{"compound": "Si-rich a-SiN:H with 13 at.% H (Si52N56H16 model)", "system": "reaction Si-H + HCl → Si-Cl + H2 of one molecule with one Si-H bond, at one 1.48 Å bond picked as typical, with the attacked Si bonded to 1 H, 2 N and 1 Si, and the leaving H to 1 Si, with the molecule beside it, before it reacts", "method": "r²SCAN+rVV10", "remark": "the glass is a bond-switching model", "separation between the Si under attack and the departing H [Å]": 1.51, "d(Si–Cl) between the attacked atom and the Cl from the molecule [Å]": 3.53, "distance of the transferred hydrogen atom from the molecule's chlorine atom [Å]": 1.32, "distance d between the departing hydrogen and the hydrogen being transferred [Å]": 1.51}